Task: estimate the HSE06 result for Cu3PaTe4 (P-43m, #215).
Answer: computed direct gap Eg^dir 1.19 eV and computed band gap including spin-orbit coupling 1.08 eV